Calculated properties

Q: What does HSE06 give for the (0 1 0) surface of NbPtGe (P21/m, monoclinic) (5.8 Å thick film)?
A: The mean density of states in a window of roughly ±0.2 eV centred on EF is 0.572 states/eV per atom.

Q: What does optB88-vdW give for the (1 1 0) surface of LaYGa2 (P4/mmm, tetragonal) (20.5 Å thick film)?
A: The mean density of states in a window of roughly ±0.2 eV centred on EF is 0.566 states/eV per atom.

Q: What does PBEsol give for the (100) surface of Hf2Ni2Sn (P42/mnm) (14.0 Å film)?
A: The mean density of states in a window of roughly ±0.2 eV centred on EF is 0.613 states/eV per atom.

Task: estimate the PBEsol result for the (1 0 1) surface of Ca4SnP (P4/mmm, tetragonal) (16.4 Å thick film).
Answer: mean density of states in a window of roughly ±0.2 eV centred on EF 0.468 states/eV per atom